Formula  Symmetry  Functional  Result
tetragonal ordered Rb0.5K0.5SrBi  #99  r²SCAN+rVV10  electron effective mass in the ab plane 0.18 mₑ; electron effective mass me* along the c direction 0.26 mₑ
CaMoN2  P63/mmc  r2SCAN  NN Mo–N separation 2.15 angstrom; NN Ca–N separation 2.36 angstrom
tetragonal Ga2GeBi  #122  r²SCAN+rVV10  density of electronic states at εF 0.52 per eV per atom
monoclinic Tl4Ni7P6O24  #8  r²SCAN+U  single-crystal elastic constant C44 42.4 GPa; single-crystal elastic constant C55 39.0 GPa; single-crystal elastic constant C66 52.1 GPa; single-crystal elastic constant C15 -4.1 GPa; single-crystal elastic constant C25 2.5 GPa; single-crystal elastic constant C35 -6.6 GPa
hexagonal LiGeN  #186  r²SCAN+rVV10 shifted to the HSE06 gap  long-wavelength index of refraction 2.64; electronic part of the relative permittivity (εel) 6.98; real part of the complex refractive index at 589 nm 2.88; optical anisotropy Δn in the long-wavelength limit 0.337; birefringence at a wavelength of 589 nm 0.454; direct absorption onset at α = 1 μm⁻¹ 3.15 eV
orthorhombic Bi2Sn3  #71  r²SCAN+rVV10  maximum ρλ over the transport axes 16.4 ×10⁻¹⁶ Ω m²
tetragonal IrMnBaP2  #119  r2SCAN  Mn-site μ_spin magnitude (incl. SOC) 2.96 Bohr magnetons
Ca2NiRuSn4  Amm2  r2SCAN  absorption cross section per particle volume (C_abs/V) for a small sphere immersed in water, 400 to 700 nm 15 μm²/μm³; absorption cross section per particle volume (C_abs/V) for a small sphere immersed in water, 700 to 1350 nm 7.1 μm²/μm³
Ta2Rh3Zn  P-3m1  r2SCAN  lightness (L*) 75; CIELAB a* 3; b* coordinate in CIELAB colour space -2; metric chroma C*ab 4
Ba2Cd(BO3)2  C2/m  r2SCAN  bulk modulus B 88 GPa
tetragonal NiCaBN  #129  r2SCAN  optical dielectric constant (real part, 633 nm) 5.2; ε2 at 633 nm 12
monoclinic Ca3NCl3  #11  r2SCAN  DOS effective mass md* of the conduction band 1.1 mₑ; Nc at room temperature 3.1e+19 per cm³; energy separation between the two lowest conduction bands 0.00 eV; mh 17 mₑ; hole DOS mass mdh 18 mₑ; effective DOS Nv (T = 300 K) 2e+21 per cm³
tetragonal PdMgSc2  #123  r2SCAN  Vzz(Sc) 0.82 ×10²¹ V/m²; ηQ(Sc) 0.00; absolute value of eQV_zz/h at the scandium nucleus 4.35 MHz; highest Sc NQR frequency 0.933 MHz; Vzz(Mg) 0.53 ×10²¹ V/m²; ηQ(Mg) 0.00
La2AuAl3  P63/mmc  r2SCAN  Vzz(La) 17.8 ×10²¹ V/m²; ηQ(La) 0.00; absolute value of eQV_zz/h at the lanthanum nucleus 88.8 MHz; highest La NQR frequency 19.0 MHz; Vzz(Al) 1.56 ×10²¹ V/m²; ηQ(Al) 0.23
monoclinic C15H18N2O3  #4  r²SCAN+rVV10  cell volume per atom 8.9 A^3/atom
orthorhombic CuGdPbSe3  #63  r²SCAN+rVV10  avg. Bader vol. (Pb) 24.6 Å³; avg. Bader vol. (Gd) 16.9 Å³; avg. Bader vol. (Cu) 14.2 Å³; avg. Bader vol. (Se) 29.8 Å³
orthorhombic ordered Cu3Sn0.5Si0.5  #25  r2SCAN  enthalpy of formation 0.01 eV atom⁻¹
tetragonal Ga4Cu3IrCa2  #115  r2SCAN  reflectance at a wavelength of 450 nm 59 %; reflectance at a wavelength of 550 nm 67 %; reflectance at a wavelength of 633 nm 73 %; reflectance at a wavelength of 650 nm 73 %
orthorhombic BeNa2Se2  #72  r2SCAN  hull distance 0.0 meV per atom; cohesive energy (E_coh) 3.36 eV atom⁻¹; mass density 3.36 g/cm³
monoclinic K2Sb4O11  #12  r2SCAN  calculated lowest direct energy gap with spin–orbit effects 2.89 eV
rhombohedral ZnNi16Y2  #160  r2SCAN  mean net atomic charge of Y from Bader analysis 1.76 e; mean net atomic charge of Ni from Bader analysis -0.24 e; mean net atomic charge of Zn from Bader analysis 0.30 e
MgAg5In2  I4/mmm  r2SCAN  calculated band-gap energy 0.00 eV
orthorhombic Al2La5Te2  #64  r²SCAN+rVV10  single-crystal elastic constant C11 86.4 GPa; single-crystal elastic constant C12 32.6 GPa; single-crystal elastic constant C13 31.5 GPa; single-crystal elastic constant C22 85.1 GPa; single-crystal elastic constant C23 34.9 GPa; single-crystal elastic constant C33 83.0 GPa
Ca2ScInO  P4/mmm  r2SCAN  avg. Bader vol. (Ca) 13.8 Å³; avg. Bader vol. (Sc) 14.9 Å³; avg. Bader vol. (In) 46.6 Å³; avg. Bader vol. (O) 14.8 Å³